First-principles data

When Ir-193 Moessbauer spectrometry of Cr-Ir-Zn compound Cr$_2$Ir$_3$Zn in P4/mmm, tetragonal is calculated with r2SCAN, the ⟨δ⟩ relative to Ir metal is 0.71 mm/s. When MnFe3 in Pm-3n is calculated with r²SCAN + SOC, the spin part of the magnetisation is 1.14 T. We ran r²SCAN+rVV10 on Al4SnSe7 in Pc and found that its C$_{11}$ is 77.8 GPa, its C$_{12}$ is 18.8 GPa, its C$_{13}$ is 12.5 GPa, its C$_{22}$ is 61.0 GPa, its C$_{23}$ is 14.7 GPa and its C$_{33}$ is 65.5 GPa. We ran r²SCAN+U+rVV10 shifted to the HSE06 gap on the calcium manganese indium chloride CaMnInCl$_5$ in C2/c, monoclinic and found that its long-wavelength limit of the optical refractive index n$_∞$ is 1.80, its electronic part of the relative permittivity (ε$_{el}$) is 3.23, its refractive index n (λ = 589 nm) is 1.84, its optical birefringence (λ → ∞) is 0.035, its birefringence at 589 nm is 0.037 and its V$_d$ is 25. We ran r2SCAN on the Y-Sc-In compound YSc$_2$In in P4/mmm, tetragonal and found that its C$_{11}$ is 103 GPa, its C$_{12}$ is 44.8 GPa, its C$_{13}$ is 33.1 GPa, its C$_{33}$ is 90.2 GPa, its C$_{44}$ is 35.2 GPa and its C$_{66}$ is 54.4 GPa. When the chromium nickel boride Cr$_3$NiB$_2$ in Fmm2, orthorhombic is calculated with r2SCAN (remark: metallic, and in good metals electrons carry most of the heat), the Pugh's ratio B/G is 1.45, the longitudinal sound velocity v$_L$ is 8.07 km/s, the transverse speed of sound is 4.84 km/s, the mean acoustic wave velocity is 5.35 km/s, the Debye temperature is 759 K and the theoretical minimum κ$_L$ is 2.2 W/m-K. We ran r2SCAN on the strontium cadmium iridium oxide Sr$_2$CdIrO$_6$ in P2$_1$/c, monoclinic and found that its electron density-of-states effective mass is 6.5 mₑ, its CB effective density of states at 300 K is 4.1e+20 cm^-3, its ΔE to next CB (same spin) is 0.01 eV, its m$_h$ is 3.1 mₑ, its m*$_{DOS}$,h is 3.1 mₑ and its 300 K effective density of valence-band states N$_V$ is 1.4e+20 cm^-3. When Na2Cr2PuS6 in C2/m is calculated with r2SCAN, the 300 K effective density of valence-band states N$_V$ is 4.2e+20 cm^-3, the VB1–VB2 splitting in the spin channel of the VBM is 0.09 eV and the magnitude of the VBM offset between spin channels is 0.52 eV. When Ti$_2$Co$_2$Pt$_2$ZnAl in P$\bar{4}$m2, tetragonal is calculated with r2SCAN, the volume per atom is 14 A^3/atom. When ErCoSn in Pnma is calculated with r2SCAN (remark: metallic, and in good metals electrons carry most of the heat), the Pugh's ratio B/G is 1.56, the longitudinal sound velocity v$_L$ is 3.99 km/s, the transverse speed of sound is 2.35 km/s, the mean acoustic wave velocity is 2.60 km/s, the Debye temperature is 283 K and the theoretical minimum κ$_L$ is 0.65 W/m-K. We ran r²SCAN+rVV10 on ordered Ba$_2$AuAs$_{0.5}$P$_{0.5}$ in P2/m, monoclinic and found that its C$_{11}$ is 41.9 GPa, its C$_{12}$ is 17.1 GPa, its C$_{13}$ is 22.9 GPa, its C$_{22}$ is 54.6 GPa, its C$_{23}$ is 24.1 GPa and its C$_{33}$ is 46.9 GPa. When the barium gold bromide BaAu$_2$Br$_8$ in I422, tetragonal is calculated with r²SCAN+rVV10, the calculated lowest direct energy gap with spin–orbit effects is 1.03 eV. When the Sc-Zr-Ta compound ScZr$_{14}$Ta in Amm2, orthorhombic is calculated with r2SCAN, the NN Zr–Ta separation is 2.97 Å, the closest Zr–Zr contact distance is 3.02 Å and the NN Sc–Zr separation is 3.14 Å. When CsPuH$_2$Cl$_8$ in P$\bar{1}$, triclinic is calculated with r²SCAN+rVV10, the energy above the hull (EAH) is 23 meV per atom, the cohesive energy E$_c$ is 3.17 eV atom⁻¹, the density is 3.50 g cm⁻³ and the spin-orbit-corrected formation energy per atom is -1.560 eV atom⁻¹. We ran r2SCAN on TiMnCo in Imma and found that its principal EFG component V$_{zz}$ at the Ti site is 1.79 ×10²¹ V/m², its EFG asymmetry parameter η at the Ti site is 0.03, its Ti NQCC (absolute value) is 10.7 MHz, its highest Ti NQR frequency is 2.29 MHz, its principal EFG component V$_{zz}$ at the Mn site is -4.93 ×10²¹ V/m² and its EFG asymmetry parameter η at the Mn site is 0.20. When the Pt-Cu compound PtCu$_5$ in Cm, monoclinic is calculated with r2SCAN, the interband part of Im ε(ω) at a photon energy of 0.5 eV is 58, the interband part of Im ε(ω) at a photon energy of 0.75 eV is 28, the interband part of Im ε(ω) at a photon energy of 1 eV is 22, the interband part of Im ε(ω) at a photon energy of 1.25 eV is 24, the interband part of Im ε(ω) at a photon energy of 1.5 eV is 21 and the interband part of Im ε(ω) at a photon energy of 2 eV is 19.